scandium oxide (Sc2O3) (R-3c), -3% [1-100] uniaxial strain, lateral dimensions fixed by rev-vdW-DF2 => E(ε) − E(0) 11.07 meV/atom, σ (uniaxial, tension positive) -10.29 GPa
ordered In0.5Ga0.25Al0.25N (Cm), +2% biaxial strain parallel to (001) by GGA-PBE => E(ε) − E(0) 8.155 meV/atom, average in-plane stress (σ_xx + σ_yy)/2 (tensile > 0) 4.847 GPa